Q: What does r2SCAN+rVV10 give for Nb(110) + 19.6 S/nm² (adsorbed on the bare surface) (surface unit cell of 0.92 nm²) (remark: a rebuilt layer, which a real surface needn't reach; from a provisional projection)?
A: The average ICOHP per intact Nb–Nb back bond before the surface is modified, for a lifted surface Nb that goes on to bind 4 added S is -2.14 eV and the avg. ICOHP, intact back bonds to Nb (modified surface, lifted surface Nb bonded to 4 added S) is -0.97 eV.